Simulation summary

## Al<sub>2</sub>In<sub>2</sub>N<sub>3</sub>Sb (Pmm2)
r2SCAN+rVV10+SOC results
volume: 17.6 Å³/atom

## Au2InGaSe4 (I-4)
HSE results
volume: 26.1 Å³/atom

## MgZn2PBr3 (Pm)
GGA-PBEsol results
volume: 26.6 Å³/atom

## TaNbMo6 (P4/mmm)
r²SCAN results
volume: 16.1 Å³/atom